Computed values

formula; case; theory; remark; Z*(Li), mean [e]; Z*(Hf), mean [e]; Z*(Zr), mean [e]; Z*(O), mean [e]
Li-substituted polar orthorhombic Hf0.5Zr0.5O2 with Li on 6.25% of cation sites and 4.69% of the O sites vacant to compensate it; zero pressure, one Hf15Zr15Li2O61 SQS; r²SCAN+rVV10; the polar phase is strongly distorted; 1.16; 5.15; 5.27; -2.60